{"compound": "CuInSeS", "space_group": "I212121", "system": "1 + 1 superlattice", "method": "DFT (r2SCAN)", "mass density [g/cm³]": 5.262, "mean nearest-neighbour distance [Å]": 2.386, "lattice parameter along the a axis [Å]": 5.653, "lattice parameter b [Å]": 5.662, "unit-cell edge length c [Å]": 11.41, "Se–neighbour distance averaged over the 4 closest atoms [Å]": 2.524}
{"compound": "Co1 Fe1 Ge1 Ru1", "space_group": "No. 166", "system": "m/n superlattice, m = 2, n = 2", "method": "DFT (r2SCAN)", "mass density [g/cm³]": 9.586, "mean nearest-neighbour distance [Å]": 2.501, "lattice parameter along the a axis [Å]": 4.119, "unit-cell edge length c [Å]": 20.41, "Co–neighbour distance averaged over the 8 closest atoms [Å]": 2.516, "Ru–neighbour distance averaged over the 8 closest atoms [Å]": 2.548}
{"compound": "Pb3 S1 Se1 Sn3 Te4", "space_group": "No. 6", "system": "m/n superlattice, m = 1, n = 1", "method": "hybrid DFT (HSE06)", "mass density [g/cm³]": 6.985, "mean nearest-neighbour distance [Å]": 2.951, "lattice parameter along the a axis [Å]": 7.708, "lattice parameter b [Å]": 4.434, "unit-cell edge length c [Å]": 11.12, "cell angle beta (conventional cell) [degrees]": 90.09}
{"compound": "MnFeCo2Si2", "space_group": "Pmc21", "system": "1 + 1 superlattice", "method": "DFT (PBEsol)", "mass density [g/cm³]": 7.063, "mean nearest-neighbour distance [Å]": 2.282, "lattice parameter along the a axis [Å]": 3.570, "lattice parameter b [Å]": 6.742, "unit-cell edge length c [Å]": 5.564, "Mn–neighbour distance averaged over the 15 closest atoms [Å]": 2.687}
{"compound": "Y4CdPdAg2", "space_group": "P4/nmm", "system": "2 + 2 superlattice", "method": "DFT (r2SCAN)", "mass density [g/cm³]": 6.914, "mean nearest-neighbour distance [Å]": 3.111, "lattice parameter along the a axis [Å]": 5.126, "unit-cell edge length c [Å]": 14.45, "Pd–neighbour distance averaged over the 8 closest atoms [Å]": 3.096, "Cd–neighbour distance averaged over the 8 closest atoms [Å]": 3.176}
{"compound": "Cu4 Ge2 S1 Se4 Te1", "space_group": "No. 8", "system": "m/n superlattice, m = 2, n = 2", "method": "DFT (r2SCAN)", "mass density [g/cm³]": 5.551, "mean nearest-neighbour distance [Å]": 2.364, "lattice parameter along the a axis [Å]": 6.828, "lattice parameter b [Å]": 11.76, "unit-cell edge length c [Å]": 13.04, "cell angle beta (conventional cell) [degrees]": 90.01}
{"compound": "Ge1 Ru1", "space_group": "No. 221", "method": "DFT (r2SCAN)", "mass density [g/cm³]": 10.57, "mean nearest-neighbour distance [Å]": 2.607, "lattice parameter along the a axis [Å]": 3.010, "Ge–neighbour distance averaged over the 8 closest atoms [Å]": 2.607}
{"compound": "Co1 Fe1 Mo1 Pt1", "space_group": "No. 129", "system": "m/n superlattice, m = 1, n = 1", "method": "DFT (PBEsol)", "mass density [g/cm³]": 13.02, "mean nearest-neighbour distance [Å]": 2.592, "lattice parameter along the a axis [Å]": 3.730, "unit-cell edge length c [Å]": 7.441, "Fe–neighbour distance averaged over the 12 closest atoms [Å]": 2.600, "Mo–neighbour distance averaged over the 12 closest atoms [Å]": 2.671}
{"compound": "C2 Cu3 Ni3", "space_group": "No. 155", "system": "m/n superlattice, m = 1, n = 1", "method": "DFT (r2SCAN)", "mass density [g/cm³]": 7.926, "mean nearest-neighbour distance [Å]": 1.890, "lattice parameter along the a axis [Å]": 4.664, "unit-cell edge length c [Å]": 13.04, "Ni–neighbour distance averaged over the 2 closest atoms [Å]": 1.840, "Cu–neighbour distance averaged over the 2 closest atoms [Å]": 1.973}
{"compound": "ScCo3B2", "space_group": "P6/mmm", "measured": "a = 4.889 Å (298 K)", "method": "DFT (PBEsol)", "mass density [g/cm³]": 6.789, "mean nearest-neighbour distance [Å]": 2.154, "lattice parameter along the a axis [Å]": 4.840, "unit-cell edge length c [Å]": 2.935, "Co–neighbour distance averaged over the 4 closest atoms [Å]": 2.026}
{"compound": "Mg1 S2 Zn1", "space_group": "No. 156", "system": "m/n superlattice, m = 2, n = 2", "method": "hybrid DFT (HSE06)", "mass density [g/cm³]": 2.995, "mean nearest-neighbour distance [Å]": 2.382, "lattice parameter along the a axis [Å]": 3.922, "unit-cell edge length c [Å]": 12.80, "Zn–neighbour distance averaged over the 4 closest atoms [Å]": 2.376, "Mg–neighbour distance averaged over the 4 closest atoms [Å]": 2.427}
{"compound": "Na2 S1 Se1 Sr1", "space_group": "No. 156", "system": "m/n superlattice, m = 1, n = 1", "method": "hybrid DFT (HSE06)", "mass density [g/cm³]": 3.098, "mean nearest-neighbour distance [Å]": 2.868, "lattice parameter along the a axis [Å]": 4.526, "unit-cell edge length c [Å]": 7.392, "Se–neighbour distance averaged over the 7 closest atoms [Å]": 2.994, "S–neighbour distance averaged over the 7 closest atoms [Å]": 2.931}
{"compound": "Lu2SbAs", "space_group": "R-3m", "method": "DFT (r2SCAN)", "mass density [g/cm³]": 8.963, "mean nearest-neighbour distance [Å]": 2.903, "lattice parameter along the a axis [Å]": 4.135, "unit-cell edge length c [Å]": 20.52, "As–neighbour distance averaged over the 6 closest atoms [Å]": 2.867}
{"compound": "Al1 Sc1 Zr1", "space_group": "No. 156", "system": "m/n superlattice, m = 4, n = 4", "method": "DFT (r2SCAN)", "mass density [g/cm³]": 4.313, "mean nearest-neighbour distance [Å]": 2.882, "lattice parameter along the a axis [Å]": 4.890, "unit-cell edge length c [Å]": 12.13, "Sc–neighbour distance averaged over the 11 closest atoms [Å]": 3.133, "Zr–neighbour distance averaged over the 11 closest atoms [Å]": 3.105}
{"compound": "Cu1 Ge1 Li1 Se3", "space_group": "No. 1", "system": "m/n superlattice, m = 1, n = 1", "method": "DFT (PBEsol)", "mass density [g/cm³]": 4.759, "mean nearest-neighbour distance [Å]": 2.387, "lattice parameter along the a axis [Å]": 6.805, "lattice parameter b [Å]": 6.841, "unit-cell edge length c [Å]": 6.891, "Cu–neighbour distance averaged over the 4 closest atoms [Å]": 2.403}
{"compound": "S2 Ti1 Zr1", "space_group": "No. 51", "system": "m/n superlattice, m = 1, n = 1", "method": "DFT (r2SCAN)", "mass density [g/cm³]": 5.162, "mean nearest-neighbour distance [Å]": 2.536, "lattice parameter along the a axis [Å]": 6.761, "lattice parameter b [Å]": 3.336, "unit-cell edge length c [Å]": 5.795, "Ti–neighbour distance averaged over the 6 closest atoms [Å]": 2.528}
{"compound": "BAl2PSb2", "space_group": "Imm2", "method": "DFT (r2SCAN)", "mass density [g/cm³]": 4.195, "mean nearest-neighbour distance [Å]": 2.287, "lattice parameter along the a axis [Å]": 3.908, "lattice parameter b [Å]": 12.03, "unit-cell edge length c [Å]": 5.715, "B–neighbour distance averaged over the 4 closest atoms [Å]": 2.248}
{"compound": "Ag1 Hf4 Hg1 N2", "space_group": "No. 187", "system": "m/n superlattice, m = 1, n = 1", "method": "DFT (r2SCAN)", "mass density [g/cm³]": 13.36, "mean nearest-neighbour distance [Å]": 2.428, "lattice parameter along the a axis [Å]": 3.244, "unit-cell edge length c [Å]": 14.33, "Hg–neighbour distance averaged over the 12 closest atoms [Å]": 3.137, "Ag–neighbour distance averaged over the 12 closest atoms [Å]": 3.120}
{"compound": "Ba1 H1 I1", "space_group": "No. 129", "measured": "density 4.8 g/cm³ (PbClF type, 298 K), a = 4.83 Å (tP6)", "method": "DFT (r2SCAN)", "mass density [g/cm³]": 5.026, "mean nearest-neighbour distance [Å]": 3.001, "lattice parameter along the a axis [Å]": 4.738, "unit-cell edge length c [Å]": 7.808, "H–neighbour distance averaged over the 4 closest atoms [Å]": 2.724}
{"compound": "Ba2 Co1 Fe1 La4", "space_group": "No. 160", "system": "m/n superlattice, m = 2, n = 2", "method": "DFT (r2SCAN)", "mass density [g/cm³]": 5.341, "mean nearest-neighbour distance [Å]": 3.109, "lattice parameter along the a axis [Å]": 4.155, "unit-cell edge length c [Å]": 117.9, "Co–neighbour distance averaged over the 6 closest atoms [Å]": 2.784, "Fe–neighbour distance averaged over the 6 closest atoms [Å]": 2.766}
{"compound": "As2 Bi1 Sb1 Sc4", "space_group": "No. 166", "system": "m/n superlattice, m = 1, n = 1", "method": "DFT (r2SCAN)", "mass density [g/cm³]": 5.882, "mean nearest-neighbour distance [Å]": 2.810, "lattice parameter along the a axis [Å]": 4.009, "unit-cell edge length c [Å]": 40.19, "Sb–neighbour distance averaged over the 6 closest atoms [Å]": 2.921, "Bi–neighbour distance averaged over the 6 closest atoms [Å]": 2.989}
{"compound": "Lu1 Sc1 Se4", "space_group": "No. 129", "system": "m/n superlattice, m = 4, n = 4", "method": "DFT (r2SCAN)", "mass density [g/cm³]": 6.994, "mean nearest-neighbour distance [Å]": 2.836, "lattice parameter along the a axis [Å]": 3.982, "unit-cell edge length c [Å]": 32.09, "Lu–neighbour distance averaged over the 9 closest atoms [Å]": 2.957, "Sc–neighbour distance averaged over the 9 closest atoms [Å]": 2.908}
{"compound": "Co1 Mo1 Ta1", "space_group": "No. 74", "system": "m/n superlattice, m = 1, n = 1", "method": "DFT (PBEsol)", "mass density [g/cm³]": 12.91, "mean nearest-neighbour distance [Å]": 2.616, "lattice parameter along the a axis [Å]": 4.933, "lattice parameter b [Å]": 4.979, "unit-cell edge length c [Å]": 7.037, "Mo–neighbour distance averaged over the 6 closest atoms [Å]": 2.478}
{"compound": "Pb2 S1 Se1", "space_group": "No. 123", "system": "m/n superlattice, m = 3, n = 3", "method": "DFT (PBEsol)", "remark": "doubtful: the k-mesh, or the interpolation on it, may be too coarse", "mass density [g/cm³]": 8.080, "mean nearest-neighbour distance [Å]": 2.945, "lattice parameter along the a axis [Å]": 4.264, "unit-cell edge length c [Å]": 17.81, "Se–neighbour distance averaged over the 6 closest atoms [Å]": 3.018, "S–neighbour distance averaged over the 6 closest atoms [Å]": 2.983}
{"compound": "Mg3 S1 Se1 Te2 Zn1", "space_group": "No. 25", "system": "m/n superlattice, m = 1, n = 1", "method": "hybrid DFT (HSE06)", "mass density [g/cm³]": 3.759, "mean nearest-neighbour distance [Å]": 2.537, "lattice parameter along the a axis [Å]": 4.276, "lattice parameter b [Å]": 8.613, "unit-cell edge length c [Å]": 6.051, "Se–neighbour distance averaged over the 4 closest atoms [Å]": 2.574}
{"compound": "Cu2AgIn", "space_group": "Pmmn", "method": "DFT (PBEsol)", "mass density [g/cm³]": 9.678, "mean nearest-neighbour distance [Å]": 2.672, "lattice parameter along the a axis [Å]": 4.455, "lattice parameter b [Å]": 5.813, "unit-cell edge length c [Å]": 4.635, "Cu–neighbour distance averaged over the 12 closest atoms [Å]": 2.767}
{"compound": "Fe1 Ru1 V2", "space_group": "No. 51", "system": "m/n superlattice, m = 2, n = 2", "method": "DFT (PBEsol)", "mass density [g/cm³]": 8.702, "mean nearest-neighbour distance [Å]": 2.449, "lattice parameter along the a axis [Å]": 4.135, "lattice parameter b [Å]": 2.928, "unit-cell edge length c [Å]": 8.158, "Ru–neighbour distance averaged over the 8 closest atoms [Å]": 2.567}
{"compound": "Al1 Ga1 N4 Sc2", "space_group": "No. 6", "system": "m/n superlattice, m = 3, n = 3", "method": "DFT (PBEsol)", "mass density [g/cm³]": 4.079, "mean nearest-neighbour distance [Å]": 1.954, "lattice parameter along the a axis [Å]": 5.938, "lattice parameter b [Å]": 3.341, "unit-cell edge length c [Å]": 14.94, "cell angle beta (conventional cell) [degrees]": 90.01}
{"compound": "B1 MgSe", "measured": "density 4.2 g/cm³ (rock salt), a = 5.451 Å (NaCl type)", "method": "DFT (PBEsol)", "mass density [g/cm³]": 4.243, "mean nearest-neighbour distance [Å]": 2.724, "lattice parameter along the a axis [Å]": 5.448, "Mg–neighbour distance averaged over the 6 closest atoms [Å]": 2.724}
{"compound": "Cu2 Hf1 P2 Si1 Sn1 Zr1", "space_group": "No. 115", "system": "m/n superlattice, m = 2, n = 2", "method": "DFT (r2SCAN)", "mass density [g/cm³]": 7.771, "mean nearest-neighbour distance [Å]": 2.554, "lattice parameter along the a axis [Å]": 3.693, "unit-cell edge length c [Å]": 18.98, "Hf–neighbour distance averaged over the 12 closest atoms [Å]": 2.914, "Zr–neighbour distance averaged over the 12 closest atoms [Å]": 2.936}
{"compound": "Co2 Pt2 Sn1 U1", "space_group": "No. 44", "system": "m/n superlattice, m = 1, n = 1", "method": "DFT (PBEsol)", "remark": "doubtful", "mass density [g/cm³]": 15.22, "mean nearest-neighbour distance [Å]": 2.634, "lattice parameter along the a axis [Å]": 5.065, "lattice parameter b [Å]": 5.253, "unit-cell edge length c [Å]": 7.090, "Co–neighbour distance averaged over the 6 closest atoms [Å]": 2.540}
{"compound": "Ca3 Sr3 Zn2", "space_group": "No. 47", "system": "m/n superlattice, m = 1, n = 1", "method": "DFT (r2SCAN)", "mass density [g/cm³]": 2.841, "mean nearest-neighbour distance [Å]": 3.430, "lattice parameter along the a axis [Å]": 5.496, "lattice parameter b [Å]": 5.532, "unit-cell edge length c [Å]": 9.878, "Sr–neighbour distance averaged over the 12 closest atoms [Å]": 3.863}